Computed values

1. gaseous ZnMe(NHtBu), name: (tert-butylamido)(methyl)zinc: r2SCAN-D4//ωB97X-D3(BJ) (remark: not checked against measurements; the ion is at best metastable) adiabatic electron affinity -0.25 eV, anion VDE 0.44 eV
2. gaseous Me-amd, name: the neutral radical of the N,N'-dimethylacetamidinato ligand: B2GP-PLYP-D3(BJ)//ωB97X-D3(BJ) adiabatic electron affinity 1.77 eV
3. gaseous Ir(NH2)2, name: diamidoiridium: CCSD(T)//ωB97X-D3(BJ) (remark: not checked against measurements; spin-contaminated) adiabatic electron affinity 1.28 eV, anion VDE 1.21 eV
4. gaseous IrBr, name: iridium monobromide: CCSD(T)//ωB97X-D3(BJ) (remark: not checked against measurements; includes a large, rough spin-orbit shift; a ground state's spin is unsure) adiabatic electron affinity 2.05 eV, anion VDE 2.20 eV
5. gaseous ZnH(OH), name: hydrido(hydroxo)zinc: CCSD(T)//ωB97X-D3(BJ) (remark: not checked against measurements; the ion is at best metastable) adiabatic electron affinity -0.18 eV, anion VDE 0.53 eV
6. gaseous Ni(CO)3(NMe3), name: tricarbonyl(trimethylamine)nickel: ωB97M-V//ωB97X-D3(BJ) (remark: not checked against measurements) adiabatic electron affinity (optimised anion fragmented but still loosely held together) 0.38 eV, anion vertical detachment energy (anion consists of loosely bound fragments) 1.15 eV
7. gaseous Ge(NMe2), name: (dimethylamido)germanium: CCSD(T)//ωB97X-D3(BJ) (remark: not checked against measurements; a ground state's spin is unsure) adiabatic electron affinity 0.32 eV, anion VDE 0.60 eV
8. gaseous BCl3, name: boron trichloride: ωB97M-V//ωB97X-D3(BJ) (remark: not checked against measurements) adiabatic electron affinity 0.41 eV, anion VDE 1.62 eV
9. gaseous Zn(OH)(iPr-amd), name: (N,N'-diisopropylacetamidinato)(hydroxo)zinc: ωB97M-V//ωB97X-D3(BJ) (remark: not checked against measurements; the ion is at best metastable; a dipole-bound anion wouldn't show in this basis) adiabatic electron affinity -0.23 eV
10. gaseous SiCl(NMe3), name: chloro(trimethylamine)silicon: ωB97M-V//ωB97X-D3(BJ) (remark: not checked against measurements) adiabatic electron affinity (optimised anion fragmented but still loosely held together) 0.17 eV
11. gaseous dmamp, name: 1-dimethylamino-2-methyl-2-propoxyl radical: B2GP-PLYP-D3(BJ)//ωB97X-D3(BJ) adiabatic electron affinity 2.03 eV
12. gaseous SbH2(iPr), name: dihydrido(isopropyl)antimony: ωB97M-V//ωB97X-D3(BJ) (remark: not checked against measurements; the ion is at best metastable) adiabatic electron affinity -0.67 eV, anion VDE 0.52 eV
13. gaseous GeH3(CF3), name: (trifluoromethyl)germane: r2SCAN-D4//ωB97X-D3(BJ) (remark: not checked against measurements; the ion is at best metastable) adiabatic electron affinity -0.19 eV, anion VDE 1.60 eV
14. gaseous CH2, name: methylene: r2SCAN-D4//ωB97X-D3(BJ) (remark: this method's mean absolute error is over its lab check's limit) adiabatic electron affinity 0.53 eV
15. gaseous EtCp, name: ethylcyclopentadienyl radical: B2GP-PLYP-D3(BJ)//ωB97X-D3(BJ) adiabatic electron affinity 1.73 eV
16. gaseous AlH, name: aluminium monohydride: r2SCAN-D4//ωB97X-D3(BJ) (remark: not checked against measurements; more diffuse functions might bind the anion more) adiabatic electron affinity 0.42 eV, anion VDE 0.42 eV